First-principles data

With r2SCAN+D3(BJ), we obtain for a 2D sheet of PdSe6I2 [P-1] (number of layers: 4) an electron affinity of 4.8 eV.
Calculations on an arsenic substitutional on bismuth in Zr6BiSb [Pm-3] (1/4 substitution) with PET-OMat-S (machine-learned potential) yield a substitution energy E_sub of -0.9 eV.
Calculations on As substituting for Se (site 2 of 2) in In4S3Se3 [C2] (1 in 9) with DFT (r2SCAN) yield a substitution energy E_sub of 1.9 eV.
Calculations on a (11-20)-oriented surface of ZnSe (zinc monoselenide) [R3m] (6.0 Å thick layer) with DFT (LDA) yield an IP of 6.2 eV. When ZnSe (F-43m) is measured, the ionisation energy is 6.82 eV (vacuum-cleaved surface).
Calculations on an indium substitutional on yttrium (site 1 of 2) in Y6SiS5 [C2/m] (1/18 substitution) with hybrid DFT (HSE06) (remark: doubtful: it includes the strain energy of another functional's geometry) yield a substitution energy E_sub of 3.4 eV.
Calculations on an oxygen substitutional on nitrogen in YZr4N4 [I4/m] (1/16 substitution) with DFT (r2SCAN) yield a substitution energy E_sub of -1.5 eV.
With SevenNet-l3i5 (machine-learned potential), we obtain for a neutral N vacancy (site 2 of 6) in YScAlN3 [P3m1] (48-atom cell, from the pure elements) an E_form of 2.5 eV.
With r2SCAN+SOC, we obtain for a LaPdBi2(100) slab [P4/nmm] (9.3 Å thick layer) a surface formation energy of 0.7 J/m2.